DFT results

crystal, symmetry, system, method, remark, result
TiNb2TaC4, Pmm2, -, PBEsol+DMFT, -, theoretical band gap 0.00 eV
AlScAg2O4, P-6m2, 2 + 2 superlattice, r2SCAN, -, mean lattice thermal conductivity at 300 K 18.43 W/(m K); lattice thermal conductivity across the c axis at 300 K 17.66 W/(m K); lattice thermal conductivity along the c axis at 300 K 19.96 W/(m K); mean lattice thermal conductivity at 300 K with a single isotope of each element 18.55 W/(m K)
CaAlNO, Pmc21, -, r2SCAN, -, lowest optical phonon at the zone centre (negative if imaginary) 131.3 cm⁻¹; mean electronic relative permittivity 3.927; long-wavelength refractive index (mean over directions) 1.982
AlInAg2O4, P-3m1, -, r2SCAN, -, formation energy -1.65 eV/atom
Mg3S2Se, Immm, -, GW (G0W0@HSE06), -, theoretical smallest direct gap 3.904 eV
Zn2MgSSe2, P3m1, -, LAK, doubtful: it includes the strain energy of another functional's geometry, formation energy -0.83 eV/atom
AgCs5Cl4, I4/mmm, -0.8% uniaxial strain along [001], r2SCAN, -, "energy relative to the unstrained cell 0.260 meV/atom; uniaxial stress, positive in tension -0.236 GPa"
ZrAg3KSe4, P-43m, "+1.6% uniaxial strain along [110], other dimensions held", r2SCAN, -, lowest optical phonon at the zone centre (negative if imaginary) 36.92 cm⁻¹
AlCd2KS4, I-42m, -, r2SCAN+rVV10+SOC, -, theoretical smallest direct gap 1.768 eV
Al4PdSi, I4_1/amd, -, r2SCAN, -, volume 17.4 Å³/atom
Pt3Ti5, Cmmm, -, r2SCAN+SOC, -, density of states within about 0.2 eV of the Fermi level 1.137 states/eV per atom
Ti3NbIn2, P4/mmm, at 10 GPa, r2SCAN, without LO-TO splitting, highest zone-center phonon frequency 278 cm-1